DFT results

r²SCAN gives Ru self-diffusion along the (20-21)[1-210] symmetric tilt grain boundary in hcp Ru (remark: this method missed its lab check) a formation energy of the Ru vacancy of 1.88 eV and a formation energy of the Ru self-interstitial of 4.63 eV.